DFT results

According to RPBE + defect scattering theory, monoclinic AlCu in C2/m, monoclinic (unit cell angle β = 125°) (remark: not checked against measurements; this defect holds the excess only above a site fraction of about 6e-03 at 400 °C) has an off-stoichiometry residual resistivity coefficient per at.% Al excess, for Al atoms occupying 2a Cu sites at low defect concentration of 2.87 μΩ·cm.